When N on C's site in 3C-SiC (F-43m) (charge +1, no free-carrier scattering, 1e20 defects/cm³, 300 K, relaxation-time approximation) is calculated with PBEsol (partly with r²SCAN force constants) + T-matrix and Boltzmann transport (remark: the same calculation in r2SCAN missed its lab check on dopants that give free carriers; the defect's scattering is probably a little low; the change in the bonds probably reaches beyond the atoms calculated), the phonon frequency f_50 at 50% of the accumulated κph is 5.2 THz and the MFP below which phonons contribute 50% of the lattice thermal conductivity is 610 nm.